Calculated properties

r2SCAN meta-GGA gives LaAu3Zn4 (P4/mmm) a field gradient Vzz (La) of 7.54 ×10²¹ V/m², a field gradient's asymmetry (La) of 0.00, a quadrupole coupling size (La) of 37.5 MHz, a highest NQR line (La) of 8.04 MHz, a field gradient Vzz (Zn) of -1.80 ×10²¹ V/m² and a field gradient's asymmetry (Zn) of 1.